Computed values

r2SCAN+rVV10 with HSE06 band edges predicts that AlGaN$_2$(100) [wurtzite (11-20)] on InGaN$_2$(010) [wurtzite (10-10)] has a valence band step from InGaN$_2$ to AlGaN$_2$ of -0.356 eV and a conduction band step from InGaN$_2$ to AlGaN$_2$ of 2.44 eV.
r2SCAN+rVV10 with HSE06 band edges gives RbHoO$_2$(10$\bar{1}$4) on orthorhombic CsPbBr$_3$(010) (remark: 4f levels left out) a valence band step from CsPbBr$_3$ to RbHoO$_2$ of -0.854 eV and a conduction band step from CsPbBr$_3$ to RbHoO$_2$ of 2.54 eV.
r2SCAN+rVV10 with HSE06 band edges predicts that MnS(100) on La$_2$SiO$_5$(100) has a valence band step from La$_2$SiO$_5$ to MnS of 2.37 eV and a conduction band step from La$_2$SiO$_5$ to MnS of -1.05 eV.
r2SCAN+rVV10 with HSE06 band edges gives SrF$_2$(110) on ilmenite-type CaSnO$_3$(10$\bar{1}$4) a valence band step from CaSnO$_3$ to SrF$_2$ of -2.17 eV and a conduction band step from CaSnO$_3$ to SrF$_2$ of 2.09 eV.
r2SCAN+rVV10 with HSE06 band edges gives RbSmO$_2$(10$\bar{1}$4) on La$_2$Zr$_2$O$_7$(110) (remark: 4f levels left out) a valence band step from La$_2$Zr$_2$O$_7$ to RbSmO$_2$ of 1.09 eV and a conduction band step from La$_2$Zr$_2$O$_7$ to RbSmO$_2$ of 0.429 eV.
r2SCAN+rVV10 with HSE06 band edges gives GaP(110) on K$_2$Se(110) a valence band step from K$_2$Se to GaP of 1.33 eV and a conduction band step from K$_2$Se to GaP of 0.586 eV.
r2SCAN+rVV10 with HSE06 band edges predicts that cubic GaN(110) on cubic ZnS(110) has a valence band step from ZnS to GaN of -0.305 eV and a conduction band step from ZnS to GaN of -0.705 eV.
r2SCAN+rVV10 with HSE06 band edges gives CaZrO$_3$(100) on TlBr(110) a valence band step from TlBr to CaZrO$_3$ of -1.54 eV and a conduction band step from TlBr to CaZrO$_3$ of 2.25 eV.
r2SCAN+rVV10 with HSE06 band edges predicts that rhombohedral Al$_2$O$_3$(01$\bar{1}$2) on BaSiF$_6$(10$\bar{1}$0), coincidence cell 2 has a valence band step from BaSiF$_6$ to Al$_2$O$_3$ of 2.86 eV and a conduction band step from BaSiF$_6$ to Al$_2$O$_3$ of 0.738 eV.
r2SCAN+rVV10 with HSE06 band edges predicts that BaF$_2$(111) on MgTe(10$\bar{1}$0) has a valence band step from MgTe to BaF$_2$ of -3.91 eV and a conduction band step from MgTe to BaF$_2$ of 1.82 eV.
r2SCAN+rVV10 with HSE06 band edges gives GeSb$_2$Te$_4$(0001) on rhombohedral Al$_2$O$_3$(0001) a valence band step from Al$_2$O$_3$ to GeSb$_2$Te$_4$ of 2.41 eV and a conduction band step from Al$_2$O$_3$ to GeSb$_2$Te$_4$ of -5.56 eV.
r2SCAN+rVV10 with HSE06 band edges predicts that P63mc AlN(11-20) on Pna21 CdP2(100) has a valence band step from CdP$_2$ to AlN of -1.69 eV and a conduction band step from CdP$_2$ to AlN of 1.84 eV.
r2SCAN+rVV10 with HSE06 band edges gives TiO$_2$(110) [P4$_2$/mnm] on BaSiO$_3$(001), coincidence cell 2 a valence band step from BaSiO$_3$ to TiO$_2$ of -0.203 eV and a conduction band step from BaSiO$_3$ to TiO$_2$ of -3.29 eV.
r2SCAN+rVV10 with HSE06 band edges predicts that RbMnF$_3$(100) on cubic CuI(100) has a valence band step from CuI to RbMnF$_3$ of -1.20 eV and a conduction band step from CuI to RbMnF$_3$ of 1.73 eV.
r2SCAN+rVV10 with HSE06 band edges gives SrF$_2$(111) on LaOS(110) a valence band step from LaOS to SrF$_2$ of -5.81 eV and a conduction band step from LaOS to SrF$_2$ of 0.744 eV.
r2SCAN+rVV10 with HSE06 band edges gives P-3m1 SnS2(0001) on P63/mmc InSe(0001) a valence band step from InSe to SnS$_2$ of -1.45 eV and a conduction band step from InSe to SnS$_2$ of -0.292 eV.